DFT results

TiO2 (No. 12) by DFT-r2SCAN -> formation energy per atom -3.30 eV per atom; vs observed: TiO2 (TiO2 type): formation enthalpy -945 kJ/mol
K2ZnV2O7 (P-421m), (001) surface by r2SCAN+U -> surface energy σ 0.38 J/m2
ScW2C3 (P63/mcm) by DFT-r2SCAN -> atomic volume 10.7 A^3/atom
Zr5Si3B (P63/mcm) by DFT-r2SCAN -> mass per unit volume 5.80 g/cm³, energy relative to the most stable decomposition products 79 meV/atom, E_coh 6.28 eV per atom, DOS(E_F) 0.61 per eV per atom